DFT results

crystal & space group & system & method & average DOS within approximately ±0.4 eV of the Fermi level [states/eV per atom] \\
\hline
ordered Sr0.5Ca2.5Mg2 & P4/mmm & Hf incorporated on the Ca sublattice (HfCa) (site 2 of 3), 1 in 20 & r2SCAN & 0.892 \\
Mg4IrPdGe2 & P-6m2 & - & r2SCAN & 0.188 \\
1T-NbS2 & - & Sb incorporated on the Nb sublattice (SbNb), 1 in 9 & r2SCAN+D3(BJ) & 0.439 \\
Zr3AlC2 MAX phase & - & Mg incorporated on the Al sublattice (MgAl), 1 in 6 & r2SCAN+rVV10 & 0.335 \\